r2SCAN meta-GGA run on calcite-type indium borate finished: vibrational free energy (50 K) = 97 meV/atom, vibrational free energy (100 K) = 96 meV/atom, vibrational free energy (200 K) = 89 meV/atom, vibrational free energy (298 K) = 77 meV/atom, vibrational free energy (600 K) = 7 meV/atom, vibrational free energy (1000 K) = -136 meV/atom
r2SCAN+U+rVV10 run on NiAl2Cl8 (C2/c) finished: vibrational free energy (50 K) = 39 meV/atom, vibrational free energy (100 K) = 35 meV/atom, vibrational free energy (200 K) = 17 meV/atom, vibrational free energy (298 K) = -12 meV/atom, vibrational free energy (600 K) = -139 meV/atom, vibrational free energy (1000 K) = -367 meV/atom
r2SCAN+rVV10 run on TlBi2Cl7 (P-1) finished: vibrational free energy (50 K) = 21 meV/atom, vibrational free energy (100 K) = 13 meV/atom, vibrational free energy (200 K) = -16 meV/atom, vibrational free energy (298 K) = -56 meV/atom, vibrational free energy (600 K) = -224 meV/atom, vibrational free energy (1000 K) = -507 meV/atom
r2SCAN meta-GGA run on YCuF6 (R-3) finished: vibrational free energy (50 K) = 51 meV/atom, vibrational free energy (100 K) = 49 meV/atom, vibrational free energy (200 K) = 36 meV/atom, vibrational free energy (298 K) = 15 meV/atom, vibrational free energy (600 K) = -89 meV/atom, vibrational free energy (1000 K) = -285 meV/atom
r2SCAN+rVV10 run on Rb2CaEuSb2 (P-4m2) finished: vibrational free energy (50 K) = 14 meV/atom, vibrational free energy (100 K) = 5 meV/atom, vibrational free energy (200 K) = -30 meV/atom, vibrational free energy (298 K) = -76 meV/atom, vibrational free energy (600 K) = -263 meV/atom, vibrational free energy (1000 K) = -570 meV/atom
r2SCAN meta-GGA run on rocksalt zinc oxide finished: vibrational free energy (50 K) = 50 meV/atom, vibrational free energy (100 K) = 48 meV/atom, vibrational free energy (200 K) = 37 meV/atom, vibrational free energy (298 K) = 17 meV/atom, vibrational free energy (600 K) = -83 meV/atom, vibrational free energy (1000 K) = -275 meV/atom
r2SCAN meta-GGA run on MgZrN2 (R-3m) finished: vibrational free energy (50 K) = 68 meV/atom, vibrational free energy (100 K) = 67 meV/atom, vibrational free energy (200 K) = 61 meV/atom, vibrational free energy (298 K) = 47 meV/atom, vibrational free energy (600 K) = -31 meV/atom, vibrational free energy (1000 K) = -191 meV/atom
r2SCAN meta-GGA run on FeAsP (Pmn21) finished: vibrational free energy (50 K) = 52 meV/atom, vibrational free energy (100 K) = 51 meV/atom, vibrational free energy (200 K) = 42 meV/atom, vibrational free energy (298 K) = 25 meV/atom, vibrational free energy (600 K) = -68 meV/atom, vibrational free energy (1000 K) = -249 meV/atom
r2SCAN meta-GGA run on Li2Ta4O11 (R-3c) finished: vibrational free energy (50 K) = 69 meV/atom, vibrational free energy (100 K) = 67 meV/atom, vibrational free energy (200 K) = 58 meV/atom, vibrational free energy (298 K) = 42 meV/atom, vibrational free energy (600 K) = -44 meV/atom, vibrational free energy (1000 K) = -212 meV/atom
r2SCAN meta-GGA run on r-TiAl2 finished: vibrational free energy (50 K) = 49 meV/atom, vibrational free energy (100 K) = 48 meV/atom, vibrational free energy (200 K) = 39 meV/atom, vibrational free energy (298 K) = 21 meV/atom, vibrational free energy (600 K) = -74 meV/atom, vibrational free energy (1000 K) = -259 meV/atom
r2SCAN meta-GGA run on Ca2RhZrO6 (P21/c) finished: vibrational free energy (50 K) = 61 meV/atom, vibrational free energy (100 K) = 60 meV/atom, vibrational free energy (200 K) = 51 meV/atom, vibrational free energy (298 K) = 35 meV/atom, vibrational free energy (600 K) = -53 meV/atom, vibrational free energy (1000 K) = -225 meV/atom
r2SCAN+U run on Ti2VO5 (C2/c) finished: vibrational free energy (50 K) = 71 meV/atom, vibrational free energy (100 K) = 70 meV/atom, vibrational free energy (200 K) = 63 meV/atom, vibrational free energy (298 K) = 50 meV/atom, vibrational free energy (600 K) = -26 meV/atom, vibrational free energy (1000 K) = -182 meV/atom
r2SCAN meta-GGA run on SrP8N14 (Cmcm) finished: vibrational free energy (50 K) = 115 meV/atom, vibrational free energy (100 K) = 115 meV/atom, vibrational free energy (200 K) = 110 meV/atom, vibrational free energy (298 K) = 102 meV/atom, vibrational free energy (600 K) = 48 meV/atom, vibrational free energy (1000 K) = -72 meV/atom
r2SCAN meta-GGA run on MgZnPtO4 (Imma) finished: vibrational free energy (50 K) = 72 meV/atom, vibrational free energy (100 K) = 71 meV/atom, vibrational free energy (200 K) = 63 meV/atom, vibrational free energy (298 K) = 49 meV/atom, vibrational free energy (600 K) = -29 meV/atom, vibrational free energy (1000 K) = -187 meV/atom
r2SCAN+U run on Ca5FeO6 (C2/m) finished: vibrational free energy (50 K) = 54 meV/atom, vibrational free energy (100 K) = 53 meV/atom, vibrational free energy (200 K) = 45 meV/atom, vibrational free energy (298 K) = 27 meV/atom, vibrational free energy (600 K) = -64 meV/atom, vibrational free energy (1000 K) = -243 meV/atom
r2SCAN+U run on CoPdTeO6 (P-31c) finished: vibrational free energy (50 K) = 74 meV/atom, vibrational free energy (100 K) = 73 meV/atom, vibrational free energy (200 K) = 66 meV/atom, vibrational free energy (298 K) = 52 meV/atom, vibrational free energy (600 K) = -24 meV/atom, vibrational free energy (1000 K) = -180 meV/atom
r2SCAN meta-GGA run on Y6WO12 (R-3) finished: vibrational free energy (50 K) = 62 meV/atom, vibrational free energy (100 K) = 61 meV/atom, vibrational free energy (200 K) = 52 meV/atom, vibrational free energy (298 K) = 35 meV/atom, vibrational free energy (600 K) = -54 meV/atom, vibrational free energy (1000 K) = -227 meV/atom
r2SCAN meta-GGA run on L12 Mn3Ir (Pm-3m) finished: vibrational free energy (50 K) = 33 meV/atom, vibrational free energy (100 K) = 31 meV/atom, vibrational free energy (200 K) = 14 meV/atom, vibrational free energy (298 K) = -13 meV/atom, vibrational free energy (600 K) = -138 meV/atom, vibrational free energy (1000 K) = -364 meV/atom
r2SCAN+rVV10 run on vacancy-ordered double perovskite cesium tellurium bromide finished: vibrational free energy (50 K) = 13 meV/atom, vibrational free energy (100 K) = 3 meV/atom, vibrational free energy (200 K) = -33 meV/atom, vibrational free energy (298 K) = -81 meV/atom, vibrational free energy (600 K) = -272 meV/atom, vibrational free energy (1000 K) = -586 meV/atom
r2SCAN meta-GGA run on indium nitrate (In(NO3)3) (Cc) finished: vibrational free energy (50 K) = 105 meV/atom, vibrational free energy (100 K) = 102 meV/atom, vibrational free energy (200 K) = 90 meV/atom, vibrational free energy (298 K) = 73 meV/atom, vibrational free energy (600 K) = -11 meV/atom, vibrational free energy (1000 K) = -171 meV/atom
r2SCAN meta-GGA run on SnNb3S6 (P63/mcm) finished: vibrational free energy (50 K) = 45 meV/atom, vibrational free energy (100 K) = 42 meV/atom, vibrational free energy (200 K) = 29 meV/atom, vibrational free energy (298 K) = 7 meV/atom, vibrational free energy (600 K) = -103 meV/atom, vibrational free energy (1000 K) = -306 meV/atom
r2SCAN meta-GGA run on La2CrO2Se2 (P-1) finished: vibrational free energy (50 K) = 38 meV/atom, vibrational free energy (100 K) = 34 meV/atom, vibrational free energy (200 K) = 16 meV/atom, vibrational free energy (298 K) = -13 meV/atom, vibrational free energy (600 K) = -141 meV/atom, vibrational free energy (1000 K) = -369 meV/atom
r2SCAN+U run on SrZnNiF6 (P-31c) finished: vibrational free energy (50 K) = 46 meV/atom, vibrational free energy (100 K) = 43 meV/atom, vibrational free energy (200 K) = 30 meV/atom, vibrational free energy (298 K) = 7 meV/atom, vibrational free energy (600 K) = -103 meV/atom, vibrational free energy (1000 K) = -306 meV/atom
r2SCAN meta-GGA run on ZrNiGe (Pnma) finished: vibrational free energy (50 K) = 34 meV/atom, vibrational free energy (100 K) = 31 meV/atom, vibrational free energy (200 K) = 16 meV/atom, vibrational free energy (298 K) = -11 meV/atom, vibrational free energy (600 K) = -134 meV/atom, vibrational free energy (1000 K) = -358 meV/atom